Calculated properties

Cu-doped Σ3 (111)[1-10] symmetric tilt grain boundary of fcc Al (ground-state interstitial site, Γ = 1/0.83 atoms/nm²) was studied in r²SCAN (remark: this method missed its lab check), where its segregation energy from a substitutional site in bulk Al (negative if bound) equals 1.65 eV.
Within RPBE, scandium at the coincidence-lattice interface of aluminum (111) with the titanium-terminated (111) face of TiN (0.90 nm² of interface per solute atom, surface cell ratio 13:12, relative rotation 16.1°, residual TiN strain -1.7% / -1.7%) (remark: not checked against measurements; an idealized interface, with no sites tried inside the TiN) is found to have a segregation energy from a substitutional site in bulk Al (negative if bound) (most stable site) of -0.27 eV.
Within r²SCAN, Sn at the coincidence interface of Al(111) with Al2-terminated α-Al2O3(0001) (one solute atom per 0.83 nm², matched at 3:1 surface cells, rotated by 30°, Al2O3 strained by 2.8% and 2.8%) (remark: not checked against measurements; an idealized interface, with no sites tried inside the Al2O3; the interface's composition is only metastable) is found to have a segregation energy from a substitutional site in bulk Al (negative if bound) (most stable site) of -0.31 eV.